hexagonal CaRh₃CuZn (P-6m2) by r²SCAN -> theoretical density 8.05 g/cm^3, formation energy ΔE_cp relative to the most competing phases 116 meV atom⁻¹, atomization energy per atom 4.22 eV atom⁻¹, total density of states (TDOS) at E_F 0.76 per eV per atom
tetragonal Cu₄Ge (I4/m) by r²SCAN -> theoretical density 8.92 g/cm^3, formation energy ΔE_cp relative to the most competing phases 20 meV atom⁻¹, atomization energy per atom 3.87 eV atom⁻¹, total density of states (TDOS) at E_F 0.25 per eV per atom
monoclinic AgGaSi₂As₄ (Pc) by r²SCAN -> theoretical density 4.96 g/cm^3, formation energy ΔE_cp relative to the most competing phases 50 meV atom⁻¹, atomization energy per atom 3.45 eV atom⁻¹
hexagonal HfO (P-62m) by r²SCAN -> theoretical density 12.98 g/cm^3, formation energy ΔE_cp relative to the most competing phases 80 meV atom⁻¹, atomization energy per atom 7.39 eV atom⁻¹
tetragonal MgHgZnP₂ (I4₁/acd) by r²SCAN -> theoretical density 5.50 g/cm^3, formation energy ΔE_cp relative to the most competing phases 152 meV atom⁻¹, atomization energy per atom 2.36 eV atom⁻¹
monoclinic Sc₅ZrN₆ (C2/m) by r²SCAN -> theoretical density 4.83 g/cm^3, formation energy ΔE_cp relative to the most competing phases -1 meV atom⁻¹, atomization energy per atom 6.73 eV atom⁻¹, total density of states (TDOS) at E_F 0.13 per eV per atom
NaBi3Ge2As6O24 (P-3) by HSE -> theoretical density 6.41 g/cm^3, formation energy ΔE_cp relative to the most competing phases 5 meV atom⁻¹
La2RuCN2 (Immm) by r2SCAN+rVV10 -> theoretical density 7.43 g/cm^3, formation energy ΔE_cp relative to the most competing phases 276 meV atom⁻¹, atomization energy per atom 6.19 eV atom⁻¹, total density of states (TDOS) at E_F 0.42 per eV per atom
tetragonal LaZn₂Al₂ (I4/mmm), nonmagnetic calculation by r²SCAN -> theoretical density 5.35 g/cm^3, atomization energy per atom 3.26 eV atom⁻¹, total density of states (TDOS) at E_F 0.288 per eV per atom
monoclinic CuNiO₂ (C2/m) by r2SCAN+U -> theoretical density 6.67 g/cm^3, formation energy ΔE_cp relative to the most competing phases 15 meV atom⁻¹
orthorhombic BaMgCdSb₂ (Pnma) by rev-vdW-DF2 -> theoretical density 5.46 g/cm^3, formation energy ΔE_cp relative to the most competing phases 36 meV atom⁻¹
trigonal Li₂TiO₂ (P3m1) by r²SCAN -> theoretical density 2.80 g/cm^3, formation energy ΔE_cp relative to the most competing phases 91 meV atom⁻¹, atomization energy per atom 4.96 eV atom⁻¹, total density of states (TDOS) at E_F 0.36 per eV per atom
hexagonal CsTi₂SbO₆ (P6₃) by r²SCAN -> theoretical density 4.12 g/cm^3, formation energy ΔE_cp relative to the most competing phases 20 meV atom⁻¹, atomization energy per atom 5.60 eV atom⁻¹
rhombohedral Mg₃TeO₆ (R-3) by r²SCAN -> theoretical density 4.47 g/cm^3, formation energy ΔE_cp relative to the most competing phases -49 meV atom⁻¹, atomization energy per atom 4.78 eV atom⁻¹; vs experiment: density 4.47 g/cm³ (rhombohedral Mg3TeO6 type, X-ray density)
monoclinic SrAlGeN₃ (Cc) by r2SCAN+rVV10 -> theoretical density 4.85 g/cm^3, atomization energy per atom 5.12 eV atom⁻¹
orthorhombic MgHg₂S₃ (Imm2) by r2SCAN+rVV10 -> theoretical density 5.90 g/cm^3, formation energy ΔE_cp relative to the most competing phases 54 meV atom⁻¹, atomization energy per atom 2.76 eV atom⁻¹
SiBCP (P3m1) by r²SCAN -> theoretical density 3.03 g/cm^3, formation energy ΔE_cp relative to the most competing phases 136 meV atom⁻¹, atomization energy per atom 5.71 eV atom⁻¹
rhombohedral ScBr₃ (R-3c) by GGA-PBEsol -> theoretical density 4.21 g/cm^3, formation energy ΔE_cp relative to the most competing phases 83 meV atom⁻¹; vs experiment: ScBr3 (R-3): density 3.914 g/cm³
tetragonal ScHS (I4₁md) by r²SCAN -> theoretical density 3.46 g/cm^3, formation energy ΔE_cp relative to the most competing phases 17 meV atom⁻¹, atomization energy per atom 4.66 eV atom⁻¹
orthorhombic YSiF (Cmcm) by r²SCAN -> theoretical density 4.55 g/cm^3, atomization energy per atom 5.55 eV atom⁻¹, total density of states (TDOS) at E_F 0.152 per eV per atom
PbBiFeHfO6 (R3) by r2SCAN+U -> theoretical density 9.23 g/cm^3, formation energy ΔE_cp relative to the most competing phases 49 meV atom⁻¹
cubic CoTiSe (F-43m), nonmagnetic calculation by r²SCAN -> theoretical density 6.93 g/cm^3, atomization energy per atom 4.41 eV atom⁻¹, total density of states (TDOS) at E_F 1.263 per eV per atom
wurtzite MgS by r2SCAN+rVV10 -> theoretical density 2.08 g/cm^3, formation energy ΔE_cp relative to the most competing phases 49 meV atom⁻¹, atomization energy per atom 4.10 eV atom⁻¹; vs experiment: MgS (Fm-3m): density 2.68 g/cm³ (pycnometry), cohesive energy 185 kcal/mol (298 K)
tetragonal BaLa₂CoS₅ (I4/mcm) by r²SCAN -> theoretical density 4.86 g/cm^3, formation energy ΔE_cp relative to the most competing phases -15 meV atom⁻¹, atomization energy per atom 5.35 eV atom⁻¹
monoclinic Cs₂BaGeCl₆ (P2₁/c) by r2SCAN+rVV10 -> theoretical density 3.37 g/cm^3, atomization energy per atom 3.67 eV atom⁻¹
orthorhombic YTiNbO₆ (Pna2₁) by r²SCAN -> theoretical density 5.14 g/cm^3, atomization energy per atom 7.00 eV atom⁻¹
NaAsP2O7 (P1) by r²SCAN -> theoretical density 3.26 g/cm^3, formation energy ΔE_cp relative to the most competing phases 43 meV atom⁻¹, atomization energy per atom 4.85 eV atom⁻¹
hexagonal NaMoO₂ (P6₃/mmc) by r2SCAN+U -> theoretical density 5.31 g/cm^3, formation energy ΔE_cp relative to the most competing phases 12 meV atom⁻¹
Rh3Sn2Bi (P-62m) by r²SCAN -> theoretical density 10.52 g/cm^3, atomization energy per atom 4.57 eV atom⁻¹, total density of states (TDOS) at E_F 0.31 per eV per atom
rhombohedral La₂GeS (R-3m) by r²SCAN -> theoretical density 5.54 g/cm^3, formation energy ΔE_cp relative to the most competing phases 35 meV atom⁻¹, total density of states (TDOS) at E_F 0.20 per eV per atom
triclinic Cs₇Li₄TlTa₄O₁₆ (P1) by r2SCANh -> theoretical density 5.49 g/cm^3, formation energy ΔE_cp relative to the most competing phases 24 meV atom⁻¹
hexagonal CsNaY₃(O₂)F₉ (P-6m2) by r2SCAN+rVV10 -> theoretical density 4.12 g/cm^3, formation energy ΔE_cp relative to the most competing phases 60 meV atom⁻¹, atomization energy per atom 5.56 eV atom⁻¹